Simulation summary

According to transition-state theory on r2SCAN+rVV10, the etch step (*O)3Si(OH) + HF(g) → (*O)2SiF(OH) + *OH (HF breaking the Si-O back bond, with a neighbouring group of the surface as the proton's relay) on a-SiO₂ with a free-OH surface coverage of 1.4 groups/nm² (at the Si that starts bonded to O at 1.62, O at 1.64, O at 1.64 and O at 1.66 Å, whose 1.64 Å bond breaks, 1.45 nm² cell) (remark: this method missed its lab check on barriers; one patch of a glass that a learned potential made; one site of one small amorphous model; other bonds change too; the surface is metastable, as it has a lower form) has a log₁₀[k(25 °C)/s⁻¹] for reaction from the adsorbed complex of -12.7, a log₁₀[k(250 °C)/s⁻¹] for reaction from the adsorbed complex of -1.9 and a log₁₀[k(600 °C)/s⁻¹] for reaction from the adsorbed complex of 3.7.